DFT results

| Compound | Case | Functional | Remark | Log10 of the net rate per site in s⁻¹, ignoring competing reactions (150 °C) | Log10 of the net rate per site in s⁻¹, ignoring competing reactions (250 °C) | Log10 of the net rate per site in s⁻¹, ignoring competing reactions (350 °C) | Log10 of the net rate per site in s⁻¹, ignoring competing reactions (450 °C) |
|---|---|---|---|---|---|---|---|
| methylated a-SiO2 representing SiOCH, with surface densities of 2.8 nm⁻² for Si-CH3 and 1.4 nm⁻² for OH | reaction AlH3(NMe3) → AlH3* + NMe3 (AlH3(NMe3) = trihydrido(trimethylamine)aluminium), 1.45 nm² cell, gas at 10 Pa | transition-state theory on rev-vdW-DF2//r2SCAN+rVV10 | this method missed its lab check on sticking probabilities; one patch of a glass that a learned potential made; the saddle may be that of another motion; the slab may have a lower form; with estimated vibrations | -2.5 | -2.1 | -1.9 | -1.7 |